Simulation summary

| Compound | Space group | System | Functional | Median free path (heat carriers) [nm] | Median speed (heat carriers) [km/s] | Median lifetime (heat carriers) [ps] |
|---|---|---|---|---|---|---|
| KDyS2 | R-3m, no. 166 | T/K = 300 | r2SCAN+rVV10 | 26 | 2.3 | 12 |
| Ni3(BO3)2 kotoite | - | T/K = 300 | r2SCAN+U | 52 | 3.9 | 12 |
| Lu2Ti2O7 | C2/m, no. 12 | T/K = 600 | DFT-r2SCAN | 18 | 2.7 | 6.2 |
| Cu2CdSnTe4 | I-42m, no. 121 | T/K = 300 | r2SCAN+rVV10 | 100 | 1.8 | 55 |
| SnGeO3 | C2/c, no. 15 | T/K = 300 | DFT-r2SCAN | 15 | 2.4 | 6.1 |
| TeO3 | P6322 | at 600 K | DFT-r2SCAN | 45 | 3.8 | 10 |
| CuCr4GeS8 | F-43m, no. 216 | T/K = 300 | DFT-r2SCAN | 52 | 3.0 | 17 |
| CoAuS2 | R-3m, no. 166 | T/K = 300 | DFT-r2SCAN | 85 | 3.2 | 24 |
| LaPO4 | P6_222, no. 180 | T/K = 600 | DFT-r2SCAN | 12 | 2.8 | 3.9 |
| ScPSe2S2 | P-1, no. 2 | T/K = 300 | r2SCAN+rVV10 | 30 | 2.0 | 12 |
| Na2LiAlP2 | Cmce, no. 64 | T/K = 300 | DFT-r2SCAN | 22 | 3.4 | 6.1 |
| Ca2ZrSnO6 | R3 | at 600 K | DFT-r2SCAN | 21 | 3.6 | 4.4 |
| spinel CdCr2O4 | Fd-3m | at 600 K | r2SCAN+U | 28 | 3.0 | 8.8 |
| Nb2S9 | P-1 | at 300 K | r2SCAN+rVV10 | 28 | 2.1 | 14 |
| CaSnO3 | Cmcm | at 600 K | DFT-r2SCAN | 9.7 | 3.5 | 2.5 |
| RbGd2CuSe4 | Cmcm, no. 63 | T/K = 300 | r2SCAN+rVV10 | 34 | 1.8 | 17 |
| RbLiZn2O3 | P4_2/mnm, no. 136 | T/K = 300 | DFT-r2SCAN | 27 | 2.4 | 10 |
| BaYAgS3 | Cmcm | at 300 K | DFT-r2SCAN | 14 | 2.2 | 7.9 |
| AcOBr | P4/nmm, no. 129 | T/K = 600 | DFT-r2SCAN | 8.2 | 2.0 | 5.0 |
| La3CuSiS7 | P6_3, no. 173 | T/K = 300 | DFT-r2SCAN | 51 | 2.5 | 20 |
| rutile GeO2 | - | T/K = 600 | DFT-r2SCAN | 20 | 4.7 | 4.0 |
| TeSe5 | C2, no. 5 | T/K = 600 | r2SCAN+rVV10 | 6.5 | 1.7 | 3.7 |
| CuCr5Se8 | F-43m, no. 216 | T/K = 300 | DFT-r2SCAN | 53 | 2.2 | 22 |
| CsCr5Se8 | C2/m, no. 12 | T/K = 300 | DFT-r2SCAN | 23 | 2.0 | 12 |